* CoSi on top of Si(110), with segregated Y: r2SCAN with HSE06 band edges (remark: this method failed its lab check) n-type SBH 0.26 eV, p-type SBH 0.86 eV
* P63/mmc Ta2GaC(0001)/R-3m CuInO2(11-20) interface: r2SCAN+rVV10 with HSE06 band edges (remark: this method failed a lab check: a barrier's change between two metals on one substrate) n-type SBH 0.46 eV, p-type SBH 1.22 eV
* Cu on top of BeTe(110): r2SCAN with HSE06 band edges (remark: this method failed a lab check: a barrier's change between two contacts on one III–V crystal; this method failed a lab check: a barrier's change between two nitrides or other such compounds on Si or Ge) n-type SBH 1.77 eV, p-type SBH 0.64 eV
* Fm-3m CoSi2(110)/P-4m2 HgCdTe2(112) [zincblende (110)] interface: r2SCAN+rVV10 with HSE06 band edges (remark: this method failed a lab check: a barrier's change between two metals on one substrate) n-type SBH -0.19 eV, p-type SBH 0.62 eV
* Gd5Si3 on top of Si(100), with segregated Sb: r2SCAN with HSE06 band edges (remark: this method failed its lab check; 4f levels left out) n-type SBH 0.15 eV, p-type SBH 0.97 eV
* Sb substituting for Si at the IrSi(001)/Si(111) interface, at a coverage of 1.3 × 10¹⁴ atoms cm⁻²: HSE06 (remark: an idealized interface; the same calculation in r2SCAN failed its lab check) Φ_Bn 0.30 eV, barrier height for hole injection from the contact 0.85 eV
* ScRu on top of AlGaN2(10-10): r2SCAN with HSE06 band edges (remark: this method failed its lab check) n-type SBH 1.54 eV, p-type SBH 2.64 eV
* P6/mmm LaCu2(0001)/P-3m1 Ge2Sb2Te5(0001) interface: r2SCAN+rVV10 with HSE06 band edges (remark: this method failed a lab check: a barrier's change between two metals on one substrate) n-type SBH -0.23 eV, p-type SBH 0.56 eV